HSE06@PBE predicts that NaLiS₂ in P3m1 ((0001)-plane biaxial strain: -1.5%) has a calculated band gap of 2.1 eV.
DFT (PBEsol) predicts that Ta₂Cr₃CN₄ in Amm2 has a calculated band gap of 0.0 eV.